Calculated properties

Crystal	Space group	Theory	Shear modulus [GPa]	Young's modulus [GPa]
MgB2C2	Cmce	r2SCAN meta-GGA	112	274
Ta5Ni21Pt5Te10	I-4, #82	r2SCAN meta-GGA	38	95
NiScTe2	Pmna, #53	r2SCAN meta-GGA	13	34
HgSO4	Pmn2_1, #31	r2SCAN+rVV10	22	61
TlDy15O23(O2)	P1, #1	r2SCAN meta-GGA	62	164
KZr2O2N	P-3m1, #164	DFT (PBEsol)	76	194
TlTiTaO6	P2_1/c, #14	r2SCAN+U	63	168
La2BeB7	Pnma	r2SCAN+rVV10	131	303
KTa8C8	I4/mmm, #139	r2SCAN meta-GGA	99	254
BaSrCa5Bi2SiO6	Cmcm, #63	DFT (PBEsol)	31	79
CuIn2Al2F15	P2_1/c, #14	r2SCAN+rVV10	41	93
Ni3GaSn2	P6/mmm, #191	r2SCAN meta-GGA	57	150